DFT results

| Crystal | Method | Shortest W–Si bond length between adsorbate and surface [angstrom] | Shortest W(adsorbate)–W(surface) bond length [angstrom] | Shortest I–Si bond length between adsorbate and surface [angstrom] | max. W-I bond length (adsorbate) [angstrom] |
|---|---|---|---|---|---|
| WI3 adsorbate on the silicon-terminated (112) face of tetragonal-phase WSi2 | rev-vdW-DF2 | 2.49 | 3.20 | 2.59 | 3.01 |